compound & space group & case & functional & remark & quadrupole coupling eQVzz/h of ⁷⁵As [MHz] & field-gradient asymmetry η & net spin on the atom (in its Voronoi cell) [electrons] & net s spin on the atom (in its PAW sphere) [electrons] & net p spin on the atom (in its PAW sphere) [electrons] & net d spin on the atom (in its PAW sphere) [electrons] \\
\hline
zinc-blende GaAs & F-43m & F on As's site, charge +1, spin 1/2, about Cs symmetry, nucleus: As with 4 Ga at 2.44 to 2.46 Å, 2.45 Å from the atom with the most spin, mean of 2 alike & HSE06 hybrid DFT & this charge is never the stable one & 16.0 & 0.72 & 0.058 & 0.004 & 0.023 & 0.002 \\